First-principles data

crystal	symmetry	system	method	(001) out-of-plane strain [%]
anatase titanium dioxide	I41/amd	+1% biaxial strain in the (001) plane	PBEsol	-1.468